Compound & Space group & System & Method & Remark & Result \\
\hline
HfZrPtSe$_6$ & P3m1 & +1.12% shear strain between [11-20] and [1-100] & optB88-vdW & - & energy relative to the unstrained cell 0.433 meV/atom; shear stress 0.510 GPa \\
ordered Cd$_{0.6}$Hg$_{0.4}$S$_{0.8}$Te$_{0.2}$ & Imm2 & +3% biaxial strain in the (100) plane & DFT (r2SCAN) & - & energy relative to the unstrained cell 12.27 meV/atom; mean in-plane stress, positive in tension 2.377 GPa \\
weberite-type La$_3$TaO$_7$ & Cmcm & +1% uniaxial strain along [100] & N12 & - & energy relative to the unstrained cell 0.753 meV/atom; uniaxial stress, positive in tension 1.786 GPa \\
B2AsN & P-4m2 & +1.5% biaxial strain in the (001) plane, other dimensions held & r2SCAN+D3(BJ)-ATM & - & energy relative to the unstrained cell 6.457 meV/atom; mean in-plane stress, positive in tension 7.028 GPa \\
TiCu$_2$Al & Fm$\bar{3}$m & +0.8% biaxial strain in the (001) plane & PET-OMat-S (machine-learned potential) & - & energy relative to the unstrained cell 0.636 meV/atom; mean in-plane stress, positive in tension 0.951 GPa \\
wurtzite zinc selenide & - & +2% uniaxial strain along [1-100] & DFT (r2SCAN) & - & energy relative to the unstrained cell 2.290 meV/atom; uniaxial stress, positive in tension 1.627 GPa \\
Hf$_2$TiTe$_6$ & P$\bar{3}$m1 & +2% biaxial strain in the (0001) plane, other dimensions held & r2SCAN+D3(BJ) & doubtful & energy relative to the unstrained cell 7.285 meV/atom \\
LaNiCuGa & R3m & -3% uniaxial strain along [1-100] & MACE-MPA-0 (machine-learned potential) & - & energy relative to the unstrained cell 5.306 meV/atom; uniaxial stress, positive in tension -2.998 GPa \\
AgSc$_2$AsSe$_2$ & I$\bar{4}$m2 & +3% uniaxial strain along [100], other dimensions held & optB86b-vdW & - & energy relative to the unstrained cell 5.087 meV/atom; uniaxial stress, positive in tension 2.032 GPa \\
FrKI2 & R-3m & -3% biaxial strain in the (0001) plane & BEEF-vdW & - & energy relative to the unstrained cell 4.172 meV/atom; mean in-plane stress, positive in tension -0.396 GPa \\
zinc-blende AlP & F-43m & +2.4% uniaxial strain along [111] & DFT (PBEsol) & - & energy relative to the unstrained cell 5.245 meV/atom; uniaxial stress, positive in tension 3.481 GPa \\
alpha-germanium telluride & - & -2.4% biaxial strain in the (10-10) plane, other dimensions held & DFT (PBEsol) & - & energy relative to the unstrained cell 11.78 meV/atom; mean in-plane stress, positive in tension -3.134 GPa \\